Computed values

(001) Zr₃SiO₈ surface [I4̄2m]
functional: r2SCAN+rVV10
γ_surf: 1.6 J/m²

(001) Ga₅AgSe₈ surface [P4̄2m]
functional: r²SCAN
remark: may be polar
γ_surf: 0.4 J/m²

(011) HgSc₄S₂ surface [Cmcm]
functional: r²SCAN
γ_surf: 1.2 J/m²

(110) Zr₈O₃N₂ surface [C2/m]
functional: r²SCAN
γ_surf: 1.9 J/m²

KScH2As2O8 [C2/c], (22-1) surface
functional: r2SCAN+rVV10
remark: perhaps lowered by a distortion
γ_surf: 0.6 J/m²

(102) Hg₂AgBSe₄ surface [I4̄2m]
functional: r2SCAN+rVV10
γ_surf: 0.3 J/m²

(011) Pb₂UO₁₀P₂ surface [P1̄]
functional: r²SCAN
γ_surf: 0.4 J/m²

(112) Cd₃Ti₄ surface [I4/mmm]
functional: GGA-PBEsol
γ_surf: 1.8 J/m²

(170) CuHf₂Ge₄ surface [Cmcm]
functional: DFT-LDA
γ_surf: 1.7 J/m²

Ti2ReB2 [P4/mbm], (201) surface
functional: r²SCAN
γ_surf: 3.4 J/m²

LaRhGa4 [Cmcm], (010) surface
functional: r²SCAN
γ_surf: 1.1 J/m²

(100) Al₅Bi₃O₁₂ surface [Ia3̄d]
functional: r²SCAN
γ_surf: 1.2 J/m²

(110) C15 Zn₂Mg surface
functional: r²SCAN
γ_surf: 1.0 J/m²

(210) BiHg₈ surface [I4/mmm]
functional: r2SCAN+rVV10
remark: perhaps lowered by a distortion
γ_surf: 0.4 J/m²

(201) Sc₄SbTe₄ surface [C2/m]
functional: r2SCAN+rVV10
γ_surf: 0.6 J/m²

(111) MgCa₃Se₄ surface [P4/mmm]
functional: r²SCAN
γ_surf: 0.5 J/m²

(105) ZnSc₄ surface [I4/mmm]
functional: r²SCAN
γ_surf: 1.2 J/m²

(101) PbCd₃Ca₄ surface [I4/mmm]
functional: r²SCAN
γ_surf: 0.7 J/m²

(101̄) SnNa₄O₃ surface [Cc]
functional: r²SCAN
γ_surf: 0.5 J/m²

(102) Cu₄CaP₃ surface [P4/mmm]
functional: r²SCAN
γ_surf: 0.7 J/m²

Sc3CrO6 [R-3], (11-23) surface
functional: r²SCAN
remark: may be polar
γ_surf: 1.6 J/m²

NaOCN [R3m], (02-21) surface
functional: r2SCAN+rVV10
γ_surf: 0.4 J/m²

(211) ZnAgMg₄ surface [I422]
functional: r²SCAN
γ_surf: 0.8 J/m²

(021) ZrGe₂ surface [Cmcm]
functional: r²SCAN
γ_surf: 1.1 J/m²

(101̄1) InZr₂N MAX phase surface
functional: r²SCAN
γ_surf: 1.6 J/m²

Li2BaGeTe4 [I-42m], (211) surface
functional: r²SCAN
γ_surf: 0.4 J/m²

(010) In₅CdMg₂ surface [Pbam]
functional: r²SCAN
γ_surf: 0.5 J/m²

Ta2Co6B [Fm-3m], (111) surface
functional: r²SCAN
γ_surf: 2.6 J/m²

(101) SnBaK₂Te₄ surface [I4̄2m]
functional: r²SCAN
γ_surf: 0.3 J/m²

Al3O3N [R-3m], (10-10) surface
functional: r²SCAN
γ_surf: 2.1 J/m²

(211) Ga₃Sc₂La₃O₁₂ surface [Ia3̄d]
functional: r²SCAN
remark: may be polar
γ_surf: 1.6 J/m²

(211) BeFe₂ surface [I4/mcm]
functional: r²SCAN
γ_surf: 2.6 J/m²